Computed values

1. amorphous WSi₂ with one W atom replaced by Bi, averaged over sites: RPBE on r²SCAN geometries (remark: not checked against measurements; a learned potential made the glass; some hops don't start from their lowest state; other atoms move most in some hops; some hops end in hardly any well; sites were chosen for an easy hop of the host's atom) jump barrier into an adjacent tungsten vacancy 0.67 eV
2. antipolar orthorhombic (Pbca) Hf0.5Zr0.5O2 with Sc on 6.25% of the cation sites and P on 6.25% of the cation sites, stress-free, one quasi-random Hf14Zr14Sc2P2O64 cell: HSE06 on r²SCAN+rVV10 geometries (remark: not checked against measurements) shift of the highest occupied level from its position in the polar Pca2_1 phase, using anion alignment 0.18 eV, lowest unoccupied level relative to that of the polar Pca21 phase, aligned at the anions -0.13 eV